With r2SCAN molecular dynamics, we obtain for the recoil ejection of H2O from the surface of reconstructed amorphous Al₂O₃ with OH, plus 5.4 HF per nm² (kick along the outward normal to the group H2O as a whole, which has no covalent bonds to the surface and whose O lies 0.96 Å below the highest atom, 1.11 nm² cell at 0 K, one trajectory after a recoil of 1.136 eV) (remark: may be off, as the trajectory didn't conserve energy well; a learned potential made the glass) a m(H₂O) within the atomic spheres at t = 155.8 fs of 0.00 μB. With r2SCAN molecular dynamics, we obtain for the recoil ejection of H2O from the surface of reconstructed amorphous SiO₂ with OH, plus 1.4 HCl per nm² (kick along the outward normal to the group H2O as a whole, which has no covalent bonds to the surface and whose O lies 2.30 Å below the highest atom, 1.45 nm² cell at 0 K, one trajectory after a recoil of 1.096 eV) (remark: may be off, as the trajectory didn't conserve energy well; a learned potential made the glass) a m(H₂O) within the atomic spheres at t = 128.91 fs of 0.00 μB and a m(H₂O) within the atomic spheres at t = 155.91 fs of 0.00 μB.